DFT results

At the GGA-PBEsol level, BaAgSeF in P4/nmm (+1% uniaxial strain along [100]) shows a ΔE vs. the undeformed cell of 0.485 meV atom⁻¹ and a stress along the uniaxial loading direction (positive for tension) of 0.725 GPa.

According to GGA-PBEsol, TeSe3O12 in P2 ([001], [010] shear strain component = +4.5%) (remark: without LO-TO splitting) has an ω_max(Γ) of 733 cm⁻¹.

At the r2SCAN+D3(BJ)-ATM level, CuAgHgSnS4 in I-4 shows an atomic volume of 22.6 Å^3/atom.

At the PET-OMAD-S (machine-learned potential) level, ZrNbCu2Si4 in P4mm shows an atomic volume of 14.4 Å^3/atom.

At the PET-OMat-S (machine-learned potential) level, SrAg2S2 in I41/amd (-2% uniaxial strain parallel to [110]) shows a ΔE vs. the undeformed cell of 0.941 meV atom⁻¹ and a stress along the uniaxial loading direction (positive for tension) of -0.633 GPa.

According to DFT-LDA, V2Os3 in I4/mmm has a density of states within about 0.4 eV of the Fermi energy of 0.866 states/eV per atom.

At the PET-OMat-S (machine-learned potential) level, InGaPSb in R3m (+1.2% uniaxial strain along [0001]) shows a lowest optical-branch frequency at the BZ center (negative for an imaginary mode) of 32.47 cm⁻¹.

At the HSE06 hybrid DFT level, TaRh in P4/nmm shows a density of states within about 0.2 eV of the Fermi energy of 0.571 states/eV per atom and an average band velocity magnitude at EF of 5.646 10⁵ m/s.